DFT results

transition-state theory on r2SCAN+rVV10 (no better than guessing on published processes) predicts that the initial uptake of tetraisopropoxohafnium after the inhibitor acetylacetone (enol) (100 Pa; a layer with a one-molecule gap in each cell wherever it stays) on clean tungsten (110) versus OH-terminated amorphous SiO2 (4.1 OH/nm²) (precursor partial pressure 10 Pa) (remark: this method missed its lab check on sticking probabilities; first steps on ideal surfaces, not a film's selectivity; one patch of a glass that a learned potential made; the limits are for a further step that takes 1 s or no time; the slab has a lower form; this approach missed its lab check on selectivity; uptake on W(110) is rough) has a lower bound on log10(r_uptake on W(110) / r_uptake on SiO2) at 150 °C of -4.5, a lower bound on log10(r_uptake on W(110) / r_uptake on SiO2) at 250 °C of -8.0, a lower bound on log10(r_uptake on W(110) / r_uptake on SiO2) at 350 °C of -10.3, a maximum log10 ratio of uptake rates, W(110) over SiO2, at 150 °C (upper bound) of 0.0, a maximum log10 ratio of uptake rates, W(110) over SiO2, at 250 °C (upper bound) of 0.0 and a maximum log10 ratio of uptake rates, W(110) over SiO2, at 350 °C (upper bound) of -0.1.